First-principles data

At the MS1 level, Na2TlSbO4 (I-42m, tetragonal) shows a hole mass (harmonic mean over directions) of 1.470 m_e.

According to DFT (r2SCAN), Pb3S2Te (Immm, orthorhombic) has a hole mass (harmonic mean over directions) of 0.127 m_e.

At the DFT (PBEsol) level, LuTaO4 (I4_1/amd, tetragonal) shows a hole mass (harmonic mean over directions) of 1.547 m_e and a median energy of the optical transitions of 8.442 eV.

At the DFT (r2SCAN) level, RbSeO4F (P-1, triclinic) (lattice parameters set to RbSO4F values) (remark: doubtful) shows a hole mass (harmonic mean over directions) of 6.409 m_e.

According to HSE06+D3(BJ), CH3Br (P2_1/c, monoclinic) (remark: doubtful) has a hole mass (harmonic mean over directions) of 2.980 m_e.

According to r2SCAN+D3(BJ), C22H24S2 (P-1) (at 3 GPa) (remark: doubtful) has a hole mass (harmonic mean over directions) of 1.727 m_e.

According to MS2, Cd3MgS2Te2 (Pmm2) (+0.8% biaxial strain in the (100) plane) has a hole mass (harmonic mean over directions) of 0.324 m_e.

According to r2SCAN+rVV10, C8H6BrN3O2 (P-1) (-1.2% biaxial strain in the (001) plane) has a hole mass (harmonic mean over directions) of 2.638 m_e, an energy relative to the unstrained cell of 0.388 meV/atom and a mean in-plane stress, positive in tension of -0.497 GPa.